Computed values

| compound | system | theory | remark | Zr 3d5/2 binding energy (referenced to the vacuum level of the adsorbate-free surface, calibrated to one measured line) [eV] |
|---|---|---|---|---|
| clean m-ZrO2(-111) | surface Zr atom (bonded to 5 O, and to O of the adsorbate; 1.0 Å below the adsorbate-free surface's top heavy atom) beside intact adsorbed acetone, 0.75 nm⁻² coverage | HSE06 ΔSCF on r2SCAN+rVV10 geometries | its lab check passed, but had no case like this; its calibration, in a metal, may not carry over; a bond of the surface opens; less sure for a transition metal in a compound | 186.49 |